Calculated properties

r2SCAN+SOC run on SnZr₃ (space group Pm3̄m, cubic) finished: density of states within about 0.2 eV of the Fermi level = 1.086 states/eV per atom, mean Fermi velocity = 3.019 10⁵ m/s